DFT results

| Crystal | Symmetry | Method | Result |
|---|---|---|---|
| Ba2Ni2Rh | R-3m | r2SCAN+rVV10 | absorptive part of the interband relative permittivity at 0.5 eV 36; absorptive part of the interband relative permittivity at 0.75 eV 23; absorptive part of the interband relative permittivity at 1 eV 32; absorptive part of the interband relative permittivity at 1.25 eV 20; absorptive part of the interband relative permittivity at 1.5 eV 17; absorptive part of the interband relative permittivity at 2 eV 11 |
| ScNiPdAu | I-4m2 | r2SCAN meta-GGA | ⟨ε_2^inter⟩ (800–2500 nm) 24 |
| AuIrTe2 | R-3m | r2SCAN+rVV10 | Fermi-level DOS including spin-orbit effects 0.02 per eV per atom |
| Rb6Au2OF | R-3m | r2SCAN+rVV10 | NN Rb–O separation 2.65 Å; NN Rb–F separation 2.73 Å; NN Rb–Au separation 3.80 Å |
| Pd6Au3Zn | P21/m | r2SCAN meta-GGA | volume 16 Å3/atom |
| Ba2AuGa3Ge4 | P-4m2 | r2SCAN meta-GGA | resistivity–mean free path product along the worst axis 106 ×10⁻¹⁶ Ω m² |
| BaPt3Ga4 | P4/mmm | r2SCAN meta-GGA | real part of the dielectric function at 633 nm -7.6; ε″(633 nm) 15 |
| C14H28MnN2O12S2 | P-1 | r2SCAN+rVV10 shifted to the HSE06 gap | photon energy hν at the 1 per micron onset of direct absorption 6.43 eV; computed absorption onset energy minus bandgap 1.42 eV; photon energy hν at the 10 per micron onset of direct absorption 6.53 eV; absorption coefficient at 589 nm from direct transitions 0.00 per μm; ideal solar cell efficiency for a 0.5 μm thick absorber with direct absorption only 0.0 % |
| Rb4Pu3HfSe8 | R-3m | r2SCAN+rVV10 | absolute value of the spin moment μ_S at the Pu site (SOC included) 4.80 μB; total spin magnetic moment with spin-orbit coupling 15.54 μB per formula unit |
| C16H12Cl3NO3 | P-1 | r2SCAN+rVV10 shifted to the HSE06 gap | long-wavelength index of refraction 1.76; high-frequency dielectric constant 3.09; refractive index at a wavelength of 589 nm 1.81; long-wavelength Δn 0.250; birefringence at 589 nm 0.301; Abbe number V_d 19 |
| BaAsF5 | P-1 | r2SCAN meta-GGA | second-order elastic constant C44 15.9 GPa; second-order elastic constant C55 16.3 GPa; second-order elastic constant C66 20.5 GPa; second-order elastic constant C14 0.9 GPa; second-order elastic constant C15 -5.6 GPa; second-order elastic constant C16 0.3 GPa |
| Y6GaSe2S3 | C2/m | r2SCAN meta-GGA | real part of the dielectric function at 633 nm 0.20; ε″(633 nm) 7.9 |